Calculated properties

bare MgO(100), C atom (bonded to 2 F, and to O and Mg of the surface) of intact adsorbed CF2, coverage 0.71 per nm² / r2SCAN on r2SCAN+rVV10 geometries (remark: at best metastable, as a reacted form is lower) / ground-state Bader charge of C: 1.09 e / Bader atomic charge q(C) in the core-hole final state, hole charge counted: 0.58 e / adsorbate Bader electron gain in the core-hole state (overstates charge transfer): 0.78
AlN(101̄0) slab, initially bare, with F surface coverage of 8.6 atoms per square nanometre, reaction 1/2 F2(g) → F(surface), 0.93 nm² cell / r2SCAN+rVV10 (remark: not checked against measurements; a rebuilt layer, which a real surface needn't reach) / coverage-averaged reaction energy, 0 → this coverage: -4.34 eV / mean differential reaction energy over the coverage step from 6.5 per nm² to this coverage: -4.11 eV
C in Fd-3m, Mg on C's site / HSE06 / most positive stable charge: 1 e / minimum stable charge state: -2 e
free pair of neutral gallium and rhodium atoms, lowest electronic state found, relative to the separate atoms / scalar-relativistic LDA (remark: not checked against measurements) / pair potential V(r) at r = 0.7 Å: 619.0 eV / pair potential V(r) at r = 0.8 Å: 370.9 eV / pair potential V(r) at r = 0.9 Å: 230.0 eV / pair potential V(r) at r = 1 Å: 143.8 eV / pair potential V(r) at r = 1.1 Å: 89.52 eV / pair potential V(r) at r = 1.2 Å: 54.73 eV
the reaction CH3C* + O* → CH2C* + OH* on Ni(111) / harmonic transition-state theory on r2SCAN+rVV10//rev-vdW-DF2 (remark: the same calculation in rev-vdW-DF2 missed its lab check on barriers) / log10 of the forward rate constant in s⁻¹ at 200 °C, per site at unit coverages: 1.2 / log10 of the forward rate constant in s⁻¹ at 300 °C, per site at unit coverages: 3.2 / log10 of the forward rate constant in s⁻¹ at 400 °C, per site at unit coverages: 4.6 / common logarithm of the rate constant of the back reaction in s⁻¹ per site, at 300 °C and unit coverages: 4.8
CuAl₂ in I4/mcm, aluminum-on-copper-site plus copper monovacancy pair / PBEsol + transition-state theory with r2SCAN vibrations (remark: the same calculation in r2SCAN missed its lab check on diffusion in compounds) / log10 of the defect diffusion coefficient along the c axis in cm²/s at 300 °C: -10.1
Si dangling bond (backed by two O and one Si) with added O near the interface of SiO2 on Si(110), 1.4 Å into the amorphous SiO2 from interface 1 / HISS (remark: one site in one model; the site was built around H, so may be tight; a lower structure may be missing; the passivant also bonds to other atoms; not checked against measurements) / energy change on passivation, with atoms exchanged with O₂ molecules and the Fermi level at the centre of the silicon band gap (negative if energy is released): -4.92 eV / passivation reaction energy (negative if exothermic) from H2O, releasing H2 (Fermi level at mid-gap of Si): -2.16 eV
Mo(111) surface reaction C2(ad) → 2 C(ad) / r2SCAN+rVV10//rev-vdW-DF2 (remark: not checked against measurements) / ΔE of reaction with adsorbates at infinite separation: 0.82 eV
V_Si near the fully strained Si₀.₅Ge₀.₅/Si(001) heterointerface, 0.7 Å into the Si from interface 1, at a site bonded to 1 Ge + 3 Si / HSE06 (remark: one site in one model; this method missed its lab check) / one third of the trace of the 29Si hyperfine tensor A, atom with the most spin, charge state +1: -299.2 MHz
*CHCHCHC → *CHCHC + *CH on the Si-terminated (110) facet of Mo₃Si / harmonic transition-state theory on r2SCAN+rVV10//rev-vdW-DF2 (remark: the same calculation in rev-vdW-DF2 missed its lab check on barriers) / log10 of the forward rate constant in s⁻¹ at 200 °C: -1.8 / log10 of the forward rate constant in s⁻¹ at 300 °C: 0.8 / log10 of the forward rate constant in s⁻¹ at 400 °C: 2.6 / common logarithm of the rate constant of the back reaction in s⁻¹ per site, at 300 °C and unit coverages: 1.3
pristine TiN(100), reaction Ru(EtCp)2 → C14H17Ru* + H* (by C-H scission, on the surface's metal atoms; Ru(EtCp)2 = bis(ethylcyclopentadienyl)ruthenium) at a full inhibitor layer of hexanethiol (bound by HexSH → C6H13S* + ½ H2; 5.6 per nm²), less one molecule per cell,, 1.78 nm² cell / rev-vdW-DF2//r2SCAN+rVV10 (remark: not checked against measurements; from a constrained structure, not a true saddle) / transition-state energy relative to the separated reactants: 2.95 eV / activation barrier relative to the adsorbed state: 3.51 eV / transition-state destabilization by the inhibitor (positive if raised), inhibited minus uninhibited surface at their respective best sites: 2.46 eV
gas-phase silylation Ir(C2H4)2Cp + SiH4 → Ir(C2H4)2(SiH3) + CpH / ωB97M-V//ωB97X-D3(BJ) (remark: not checked against measurements) / ΔH_rxn at 298 K: 128.6 kJ mol⁻¹ / Gibbs free energy of reaction at 100 °C and 1 bar: 112.0 kJ mol⁻¹ / Gibbs free energy of reaction at 200 °C and 1 bar: 107.1 kJ mol⁻¹ / Gibbs free energy of reaction at 300 °C and 1 bar: 102.2 kJ mol⁻¹ / Gibbs free energy of reaction at 400 °C and 1 bar: 97.1 kJ mol⁻¹
adsorbed SiH₂Cl₂ on the Si-terminated (111) surface of CoSi₂ at a preadsorbed Si coverage of 16.1 atoms nm⁻², 1.12 nm² cell / r2SCAN+rVV10//rev-vdW-DF2 (remark: the same calculation in rev-vdW-DF2 missed its lab check on clean surfaces) / adsorption energy E_ads (negative = bound): -0.34 eV / ΔE_ads relative to the clean surface (positive = weaker adsorption): 0.03 eV
gas-phase negative ion formation via e⁻ + FeI(CO) → Fe(CO) + I⁻ / CCSD(T)//ωB97X-D3(BJ) (remark: not checked against measurements; a ground state's spin is unsure) / 0 K thermochemical limit for the reaction: 0.77 eV
amorphous InGaZnO4 (cooled at 270 K/ps), O atom (bonded to 3 In and 1 Ga; 2.74 Å from the defect) at an O vacancy holding one H (charge -1; as H on metal; the missing O was bonded to 2 In and 2 Zn; nearest metals Zn at 1.9 Å, In at 2.0 Å, In at 2.5 Å, Zn at 2.8 Å and In at 3.5 Å) / LAK on r2SCAN geometries (remark: such values missed their lab check; a learned potential made the glass; metals trap two of the electrons, and in HSE06 such forms are almost never as stable as charge +1; includes a lasting rearrangement of the glass) / NQCC C_Q for ¹⁷O: -3.30 MHz
the aqueous reaction H2O + GeF2(SiH3)2 → GeF2(OH)(SiH3) + SiH4, undissociated molecules at 1 mol/L in pure water, no explicit solvent / PBE0-D3(BJ)/SMD//B3LYP-D4 (remark: checked against only a few measurements) / Gibbs free energy change for the reaction at 25 °C: -25.7 kJ mol⁻¹
amorphous phase of In-Ga-Zn-O with 4:1:1 cation stoichiometry, In atom (neighbours O at 2.16, 2.20, 2.20, 2.31 and 2.44 Å; H at 1.86 Å; nearest metal In at 3.09 Å; 1.86 Å from the defect) at interstitial H (charge -1; as H on metal; nearest metals In at 1.9 Å, In at 2.2 Å, In at 2.5 Å, In at 2.6 Å and Zn at 3.2 Å) / r²SCAN (remark: not checked against measurements; a learned potential made the glass; usually not the lowest form at this charge; includes a lasting rearrangement of the glass; without the cell's charged background, about 0.2 eV higher per unit of positive charge; with the core hole its sign may differ) / ΔEB(In 1s, initial state) with respect to the pristine-film In average: 0.36 eV / In 1s BE shift (initial state only, same atom, defective minus pristine): 0.18 eV
4H-SiC, hydrogen–phosphorus complex (Hᵢ–P_Si), on the hexagonal site of Si, net spin 0 μB at charge +2 and 1 μB at charge +1, in a metastable form at charge +2 / HISS (remark: one charge is never the lowest (negative U); the pair isn't bound at some charges; one vibration describes it poorly; from an extrapolated curve; such values missed their lab check) / Huang–Rhys factor S for relaxation in charge state +1 from the geometry of charge state +2: 17
free pair of neutral neon and xenon atoms, lowest electronic state found, classical scattering by the repulsive part of the potential, by centre-of-mass energy / scalar-relativistic LDA (remark: the same calculation in r2SCAN missed its lab check on noble gases' repulsion below 80 eV) / σm at 100 eV: 3.57 Å² / σm at 300 eV: 2.14 Å² / σm at 1000 eV: 1.06 Å² / σm at 3000 eV: 0.492 Å²
a-SiO₂ surface at a coverage of 4.1 F nm⁻², etch step (*O)2SiF2 + CH3F(g) → (*O)SiF3 + *OCH3 (CH3F breaking the Si-O back bond), at the Si that starts bonded to F at 1.56, F at 1.58, O at 1.60 and O at 1.61 Å, whose 1.61 Å bond breaks, 1.45 nm² cell / HSE06-D3(BJ)//r2SCAN+rVV10 (remark: one edge is a state of the slab's back; one patch of a glass that a learned potential made; one site of one small amorphous model; the surface is metastable, as it has a lower form) / calculated band gap of the thin slab before the reaction step, including surface states: 7.63 eV / slab HOMO energy vs. vacuum before the reaction step: -9.82 eV / position of the slab's lowest empty level prior to reaction, with the vacuum level set to zero: -2.19 eV / calculated band gap of the thin slab at the transition state, including surface states: 4.92 eV / calculated electronic band gap of the product-adsorbed thin slab, with surface states included: 6.98 eV
polar orthorhombic (Pca21) HfO2 with Si on 3.12% of the cation sites, stress-free, one quasi-random Hf31SiO64 cell, lowest unconstrained path found for polarization reversal in 32 formula units / PBEsol (remark: not checked against measurements) / polarization switching barrier: 34.4 meV per formula unit
a-InGaO (In:Ga = 1:2), O atom (neighbours Ga at 1.80 Å (which has 4 O), Ga at 1.88 Å (4 O), In at 2.13 Å (5 O); 1.42 Å from the defect) at an O vacancy (charge +2; the missing O was bonded to 1 In and 2 Ga; nearest metals Ga at 1.7 Å, Ga at 1.9 Å, In at 2.2 Å, In at 3.2 Å and Ga at 3.5 Å) / LAK on r2SCAN geometries (remark: such values missed their lab check; a learned potential made the glass) / NQCC C_Q for ¹⁷O: 5.26 MHz / quadrupolar asymmetry: 0.23
clean β2(2×4) reconstruction of GaAs(001), reaction Ga(CH3)3(g) → Ga(CH3)2* + CH3* (dissociative adsorption) at the two atoms of one dimer (bare As and bare As), the dimer is a top one, 2.55 nm² cell / r2SCAN+rVV10 (remark: not checked against measurements) / reactant adsorption energy (negative if bound): -0.61 eV / energy of reaction, from isolated reactants to product: -1.27 eV
the aqueous equilibrium [CeF3(H2O)3] + F⁻ ⇌ [CeF4(H2O)2]⁻ + H2O / LC-ωPBE-D3(BJ)/SMD//B3LYP-D4 with no outer waters (remark: the same calculation in ωB97M-V/SMD missed its lab check; the method's mean absolute error on like measurements is 8.8 log units) / lg K for complex formation at 25 °C: 10.2